Simulation summary

| Crystal | Case | Theory | Remark | Result |
|---|---|---|---|---|
| indium zinc oxide (amorphous, 1 In per 2 Zn) | Zn atom (bonded to 4 O; 2.65 Å from the defect) at interstitial H (charge -1; as a hydroxyl; nearest metals Zn at 2.5 Å, Zn at 2.6 Å, Zn at 2.7 Å, Zn at 2.8 Å and Zn at 2.9 Å) | LAK on r2SCAN geometries | such values missed their lab check; a learned potential made the glass; it may ionize in a larger cell; metals trap two of the electrons, and in HSE06 such forms are almost never as stable as charge +1; includes a lasting rearrangement of the glass | ⁶⁷Zn quadrupolar coupling constant C_Q 27.5 MHz |
| a-In–Ga–Zn–O with cation ratio In:Ga:Zn = 1:1:2 | O atom (bonded to 1 In, 1 Ga and 2 Zn; 3.40 Å from the defect) at interstitial H (charge -1; as a hydroxyl; nearest metals Zn at 2.5 Å, Zn at 2.6 Å, Ga at 2.7 Å, In at 2.9 Å and Zn at 3.0 Å) | LAK on r2SCAN geometries | such values missed their lab check; a learned potential made the glass; metals trap two of the electrons, and in HSE06 such forms are almost never as stable as charge +1; includes a lasting rearrangement of the glass | ¹⁷O NMR quadrupolar coupling parameter C_Q 1.79 MHz |
| bare GaAs(110) | O atom (bonded to Ga and As of the surface; accepting an H bond from O) of reacted H2O2 (split into H2O (on Ga) and O (on As and Ga)), coverage 0.74 per nm² | r2SCAN ΔSCF on r2SCAN+rVV10 geometries | not checked against measurements; other products may be lower | ΔBE(O 1s) vs. O bonded to H and O in H₂O₂(g) -5.69 eV; initial-state O 1s core-level shift vs. O bonded to H and O in gas-phase H₂O₂ -1.31 eV; O 1s CLS final-state component relative to gas-phase H₂O₂ O bound to H and O -4.38 eV |
| vanadium-doped SiGe (F-43m) with a dopant concentration of 7.3×10²⁰ atoms/cm³ (3.12% of the silicon replaced) | ordered alloy, neutral dopants in a periodic supercell, undoped r2SCAN lattice parameters, without SOC | TASK on r2SCAN geometries | not checked against measurements | calculated intrinsic band gap of the host material 1.105 eV |
| polar tetragonal (P4mm) PbZr₀.₅Ti₀.₅O₃(001) slab between the (001) faces of two short-circuited copper electrodes | 16 cation planes thick, ending in (Zr,Ti)O2 below and PbO above, ordered alloy, fcc Cu strained to fit the film, single domain, at the top electrode | r2SCAN+rVV10 | this method missed its lab check; an interface reacted; includes any change in the interface's bonding | electron barrier change ΔΦn upon polarization switching (away from the electrode minus toward it) 0.00 eV; effective screening length 0.000 angstrom |
| reaction Ni(tmeda)(C2H4)Cl* → Ni(tmeda)Cl* + C2H4* on Al-terminated Ni2Al3(10-11) | tmeda: tetramethylethylenediamine | optB88-vdW//rev-vdW-DF2 | this method puts whole depositions too far uphill | ΔEr (each adsorbed species calculated separately) -2.13 eV |
| wurtzite AlN with Zn on 8.33% of the cation sites and Hf on 8.33% of the cation sites | (0001) film at 0% biaxial strain, one quasi-random Al40Zn4Hf4N48 cell, uniform polarization reversal through the layered hexagonal structure | DFT (LDA) | the same calculation in r2SCAN+rVV10 missed its lab check; real films switch at far lower fields | Ec,int from the path's maximum slope, forward direction 29.4 MV/cm; intrinsic switching field from the maximum slope of the energy path, backward 29.5 MV/cm |
| gaseous SeMe(tBu) | name: (tert-butyl)(methyl)selenium | ωB97M-V//ωB97X-D3(BJ) | - | first vertical ionization energy 8.01 eV |
| SiO₂(101) (α-cristobalite, 4.9 single silanols/nm²) | band of the bend of CH bonded to two C and Ru (mixed with the Si-O stretch of OH bonded to Ru and Si; the 5th highest in wavenumber of 5 such; 6 modes per cell) at the reacting site after the step O-H* + RuCp2 → O-Ru(C5H5)* + CpH, in-plane cell area of 1.6 nm² | DFT-PBEsol | not checked against measurements; the product may have lower forms; rough, from few k-points | in-plane IR intensity per cell (x + y) 180 km/mol |
| ZnF₂(110) plus one ZnF₂ unit | ligand transfer F* + AlCl(CH3)2 → CH3* + AlFCl(CH3), which hands CH3 to the added Zn atom (originally bonded to 5 F), surface area of 1.65 nm² per cell | r2SCAN+rVV10 | not checked against measurements; a surface atom is also pulled from its site | reaction energy from the most strongly bound state found to the separated products 2.78 eV |
| homogeneous gas reaction CrO₂Cl₂ + CH₃ → CrO₂Cl + CH₃Cl (abstraction route) | - | PW6B95-D3(BJ)//ωB97X-D3(BJ) | the same calculation in ωB97M-V missed its lab check on activation energies | doublet TS enthalpy relative to isolated reactants (T = 298 K) -10.8 kJ mol⁻¹ |
| a-In–Ga–Zn–O with cation ratio In:Ga:Zn = 4:1:1 | O atom (bonded to 2 Ga and 1 Zn; 4.00 Å from the defect) at an O vacancy (charge 0; the missing O was bonded to 2 In, 1 Ga and 1 Zn; nearest metals Zn at 1.7 Å, Ga at 1.7 Å, In at 2.4 Å, In at 2.4 Å and Ga at 3.3 Å) | DFT-r2SCAN | such values missed their lab check; a learned potential made the glass | ¹⁷O NMR quadrupolar coupling parameter C_Q 5.12 MHz; electric field gradient asymmetry parameter 0.66 |
| GaN(10-10) (clean surface) | surface Ga atom (bonded to 3 N, and to N of the adsorbate; level with the adsorbate-free surface's top heavy atom) beside reacted SiH3(NiPr2) (split into C6H16NSi (on Ga and N) and H (on Ga)), surface coverage 1.01 nm⁻² | PBEsol ΔSCF on r2SCAN+rVV10 geometries | its lab check passed, but had no case like this; other products may be lower | Ga 2p3/2 chemical shift referenced to the substrate's own Ga 2p3/2 line 0.39 eV |
| hydroxylated monoclinic HfO2(-111), with 2.3 terminal OH and 2.3 bridging OH per nm² | band of the bend of OH bonded to two Hf (the 3rd highest in wavenumber of 4 such; one mode per cell) at the reacting site after the step (O)2HfCl2* + H2O → (O)2HfCl(OH)* + HCl (earlier: HfCl4 binds at O-H and loses Cl as HCl, then the grafted group loses Cl as HCl to another O-H), 1.3 nm² cell | rev-vdW-DF2 | such values missed their lab check in r2SCAN+rVV10; the product may have lower forms | wave number (harmonic) 766 cm^-1 |
| face-centered cubic silver | Ag-vacancy-assisted migration of Ag-site Mn, path: the lowest for long-range travel | DFT-r2SCAN | a rival form or path lies close; the same calculation in PBEsol missed its lab check | lowest eigenvalue of the saddle-point elastic dipole tensor relative to the orientation-averaged ground state (positive for lattice expansion) 0.0 eV; intermediate principal value of the saddle-point elastic dipole tensor relative to the orientation-averaged ground state (positive = expansive) 0.9 eV; highest principal value of the activation elastic dipole tensor (saddle point minus orientation-averaged ground state, positive for expansion) 5.5 eV |
| Mg-doped m-ZrO₂ (space group P21/c), 3.12 cat.% Mg, with 1.56% compensating and 3.12% uncompensated vacancies on the O sites | unstressed, disorder represented by a single Zr₃₁MgO₆₁ quasirandom cell | DFT-r2SCAN | not checked against measurements | shortest axis of the pseudocubic unit cell 5.157 angstrom; middle pseudocubic lattice parameter 5.201 angstrom; length of the longest pseudocubic cell edge 5.327 angstrom |